An O atom (neighbours Ga at 1.85 Å (which has 4 O), Ga at 1.87 Å (4 O), Zn at 2.00 Å (3 O), Zn at 2.43 Å (4 O); 3.48 Å from the defect) at an O vacancy (charge 0; the missing O was bonded to 2 Ga and 1 Zn; nearest metals Ga at 1.4 Å, Zn at 1.8 Å, Ga at 2.1 Å, Ga at 3.3 Å and Zn at 3.3 Å) in amorphous gallium-zinc oxide (1:1 Ga:Zn) was studied in LAK with a full core hole on r2SCAN geometries (remark: such values missed their lab check; a learned potential made the glass), where its oxygen K-edge absorption threshold shift ΔE relative to the same atom in the absence of the defect equals -0.45 eV and its shift in the center of gravity of the O K-edge absorption relative to the same atom without the defect equals 0.19 eV.